DFT results

1. orthorhombic ordered In0.5Al0.5As0.5Sb0.5 (Pmm2): AM05 calculated energy gap 0.23 eV